DFT-PBEsol run on C2KN2Na (space group C2/c) finished: shear modulus (Hill average) = 6.55 GPa, Young's modulus (Hill average) = 17.56 GPa, highest zone-centre vibration of the computed cell = 2099 cm⁻¹, Poisson's ratio (Hill average) = 0.341, longitudinal speed of sound in a polycrystal = 4.009 km/s, transverse speed of sound in a polycrystal = 1.971 km/s
MACE-MPA-0 (machine-learned potential) run on La2Zn2GeSn (space group P-6m2) finished: shear modulus (Hill average) = 39.27 GPa, Young's modulus (Hill average) = 96.30 GPa, elastic constant C11 = 130.2 GPa, elastic constant C12 = 35.57 GPa, elastic constant C13 = 38.47 GPa, elastic constant C33 = 66.83 GPa
PET-OMat-S (machine-learned potential) run on Zr3Zn (space group Pm-3m) finished: shear modulus (Hill average) = 47.71 GPa, Young's modulus (Hill average) = 120.1 GPa, elastic constant C11 = 128.3 GPa, elastic constant C12 = 60.44 GPa, elastic constant C44 = 59.96 GPa, Poisson's ratio (Hill average) = 0.259
DFT-PBEsol run on MgPbSn2Te4 (space group P2/m) finished: shear modulus (Hill average) = 25.51 GPa, Young's modulus (Hill average) = 64.76 GPa, Poisson's ratio (Hill average) = 0.269, longitudinal speed of sound in a polycrystal = 3.484 km/s, transverse speed of sound in a polycrystal = 1.958 km/s, elastic Debye temperature = 207.5 K
PET-OMat-S (machine-learned potential) run on CoZnZr (space group Imma) finished: shear modulus (Hill average) = 58.74 GPa, Young's modulus (Hill average) = 152.6 GPa, Poisson's ratio (Hill average) = 0.299, longitudinal speed of sound in a polycrystal = 5.095 km/s, transverse speed of sound in a polycrystal = 2.731 km/s, elastic Debye temperature = 367.0 K
SevenNet-0 (machine-learned potential) run on Ga3PNSb (space group Cm) finished: shear modulus (Hill average) = 10.87 GPa, Young's modulus (Hill average) = 30.26 GPa, highest zone-centre vibration of the computed cell = 408.8 cm⁻¹, Poisson's ratio (Hill average) = 0.392, longitudinal speed of sound in a polycrystal = 3.461 km/s, transverse speed of sound in a polycrystal = 1.461 km/s
PET-OMat-S (machine-learned potential) run on AlNaSe2SnTe2 (space group C2) finished: shear modulus (Hill average) = 8.18 GPa, Young's modulus (Hill average) = 20.63 GPa, highest zone-centre vibration of the computed cell = 357.4 cm⁻¹, energy of mixing from NaAlSnSe4 and NaAlSnTe4 in the I-4 structure = -0.474 meV/atom, Poisson's ratio (Hill average) = 0.260, longitudinal speed of sound in a polycrystal = 2.513 km/s
SevenNet-0 (machine-learned potential) run on NOZr3 (space group R32) finished: shear modulus (Hill average) = 53.88 GPa, Young's modulus (Hill average) = 144.5 GPa, elastic constant C11 = 230.4 GPa, elastic constant C12 = 107.2 GPa, elastic constant C13 = 121.4 GPa, elastic constant C33 = 203.6 GPa
PET-MAD-S 1.6 (machine-learned potential) run on ordered GaP0.8Sb0.2 (space group R3m) finished: shear modulus (Hill average) = 43.35 GPa, Young's modulus (Hill average) = 108.0 GPa, elastic constant C11 = 132.8 GPa, elastic constant C12 = 41.51 GPa, elastic constant C13 = 34.27 GPa, elastic constant C33 = 151.8 GPa
CAM-B3LYP run on CsF6GaSn (space group P1) finished: shear modulus (Hill average) = 10.12 GPa, Young's modulus (Hill average) = 25.67 GPa, Poisson's ratio (Hill average) = 0.268, longitudinal speed of sound in a polycrystal = 2.748 km/s, transverse speed of sound in a polycrystal = 1.546 km/s, elastic Debye temperature = 192.0 K
DFT-PBEsol run on FrCs3Br4 (space group Cmmm) finished: shear modulus (Hill average) = 5.59 GPa, Young's modulus (Hill average) = 14.60 GPa, Poisson's ratio (Hill average) = 0.306, longitudinal speed of sound in a polycrystal = 2.201 km/s, transverse speed of sound in a polycrystal = 1.163 km/s
MACE-MPA-0 (machine-learned potential) run on Pt4Ru2Sc5Zr (space group I4/mmm) finished: shear modulus (Hill average) = 46.87 GPa, Young's modulus (Hill average) = 126.5 GPa, highest zone-centre vibration of the computed cell = 290.4 cm⁻¹, energy of mixing from Sc3RuPt2 and Zr3RuPt2 in the P4/mmm structure = 13.02 meV/atom, Poisson's ratio (Hill average) = 0.350, longitudinal speed of sound in a polycrystal = 4.457 km/s